Computed values

According to DD-PBE0 on HSE06 geometries, Zn on Si's site next to interstitial Co in diamond cubic Si [Fd-3m] (charge -1, spin 1, about C3v symmetry, nucleus: Si with 3 Si at 2.34 Å, 1 Zn at 2.43 Å and 1 Co at 2.65 Å, 2.65 Å from the atom with the most spin, mean of 3 alike) (remark: the isotropic part lacks core polarization) has an isotropic ²⁹Si hyperfine coupling a of -30.1 MHz and an axial ²⁹Si hyperfine coupling b (A∥ = a + 2b) of -2.66 MHz.
At the PBEsol on HSE06 geometries level, the gallium–vacancy complex (Ga_Si–Va_C) in 4H-silicon carbide (4H polytype, charge 0, spin 1/2, on the hexagonal site of Si and the quasi-cubic site of C, about Cs symmetry, nucleus: Si with 4 C at 1.88 to 1.89 Å, 3.03 Å from the atom with the most spin, mean of 2 alike) (remark: the isotropic part lacks core polarization) shows an isotropic ²⁹Si hyperfine coupling a of -21.4 MHz and an axial ²⁹Si hyperfine coupling b (A∥ = a + 2b) of -2.76 MHz.
At the PBEsol on HSE06 geometries level, silver incorporated on the silicon sublattice (Ag_Si) in beta-silicon nitride (charge +1, spin 2, about Cs symmetry, nucleus: Si with 4 N at 1.71 to 1.76 Å, 1.76 Å from the atom with the most spin, the higher in axial coupling's size of 2 such) (remark: the ground state is unsure; the isotropic part lacks core polarization) shows an isotropic ²⁹Si hyperfine coupling a of 5.00 MHz and an axial ²⁹Si hyperfine coupling b (A∥ = a + 2b) of -0.29 MHz.